{"compound": "freestanding (010)-oriented Hf0.5Zr0.5O2 thin film 6 cation layers thick, cut from the ferroelectric orthorhombic Pca2_1 phase", "system": "c-axis polarization, alternating hafnium and zirconium planes, H2O uptake of 3 per 27 Å² per side", "method": "r2SCAN+rVV10", "remark": "not checked against measurements; some molecules are loosely bound and turn easily; sensitive to the arrangement of H", "absolute vacuum-level difference between the two surfaces [eV]": 0.01, "ionization energy shift with respect to the bare film (referenced to the bulk band edge, average of both faces) [eV]": -1.40}
{"compound": "a free-standing (010) film of 6 cation layers cut from polar orthorhombic (Pca21) HfO2", "system": "polar axis c, with 2 HCl taken up on each face per 26 Å² cell", "method": "r2SCAN on r2SCAN+rVV10 geometries", "remark": "not checked against measurements; sensitive to the arrangement of H", "absolute vacuum-level difference between the two surfaces [eV]": 0.00}
{"compound": "freestanding ZrO2 membrane with (-101) faces and 8 cation layers, derived from the monoclinic P21/c polymorph", "system": "O → NH substitution, 3 per 35 Å² on each side", "method": "HSE06 on r2SCAN+rVV10 geometries", "remark": "not checked against measurements; sensitive to the arrangement of H", "absolute vacuum-level difference between the two surfaces [eV]": 0.01, "ionization energy shift with respect to the bare film (referenced to the bulk band edge, average of both faces) [eV]": -1.23}